Calculated properties

At the mBEEF level, CdCu [P4/mmm] shows a near-Fermi-level density of states (DOS, window half-width ≈ 0.2 eV) of 0.247 states/eV per atom and a mean magnitude of the group velocity on the Fermi surface of 14.23 10⁵ m/s.
At the PBEsol+SOC level, ZrCr4Co [P4/mmm] (remark: doubtful) shows a near-Fermi-level density of states (DOS, window half-width ≈ 0.2 eV) of 1.091 states/eV per atom, a maximum atom-resolved spin moment of 1.714 μB and a maximum absolute local orbital moment of 0.037 μB.